Simulation summary

Q: What does r²SCAN on r²SCAN+rVV10 geometries give for a slab model of the orthorhombic Pca21 HfO2 (101) surface (free-standing, 8 cation layers) (polar axis c, at -1.5% biaxial strain, with 1 × (OH⁻ added on the positive face and H⁺ added on the negative face) per 35 Å² cell) (remark: not checked against measurements; the bare film is only metastable)?
A: The reaction energy ΔE per +/− charge pair deposited on the surfaces of the adsorbate-free slab, with H2O as reactant (negative if downhill) is -3.781 eV.